First-principles data

DFT-PBEsol gives TaSiC₂ (R3m, no. 160) a volume of 12.2 Å³ per atom.

DFT-r2SCAN predicts that HfW2ZrSi4 (Pm) has a volume of 15.7 Å³ per atom.

DFT-PBEsol gives Ga₃Sc₂Sb₅ (Imm2, no. 44) a harmonic mean of the directional hole effective masses of 0.901 m₀.

MACE-MPA-0 (machine-learned potential) gives ordered Ga₀.₈Al₀.₂P (I4̄, no. 82) a volume of 20.9 Å³ per atom.